Computed values

We ran MS2 on Li₂NbSe₂ in Fmm2 (remark: doubtful: it includes the strain energy of another functional's geometry) and found that its relative energy vs. the P-4m2 ordering with 67% heteroatomic pairs is -85.50 meV atom⁻¹.